DFT results

With r2SCAN, we obtain for neutral V_P in monoclinic In2AlPAs2 in Cm (30-site supercell) an average outward relaxation of the first-neighbor shell around the defect of -0.035 angstrom and a largest atomic shift in the host crystal of 0.491 angstrom.
With PBE, we obtain for neutral V_Pd in cubic Ag3Pd intermetallic in Pm-3m (32-site supercell) an average outward relaxation of the first-neighbor shell around the defect of -0.015 angstrom and a largest atomic shift in the host crystal of 0.015 angstrom.
With PBE, we obtain for neutral V_C (site 3 of 4) in tetragonal Ti3Ta3C4N2 in P4mm (48-site supercell) an average outward relaxation of the first-neighbor shell around the defect of 0.090 angstrom and a largest atomic shift in the host crystal of 0.127 angstrom.
Calculations on neutral V_As (next to 3 Al and 1 Ga) in trigonal GaAl2As3 (gallium aluminum arsenide) in P3m1 (24-site supercell) with r2SCAN yield an average outward relaxation of the first-neighbor shell around the defect of -0.159 angstrom and a largest atomic shift in the host crystal of 0.568 angstrom.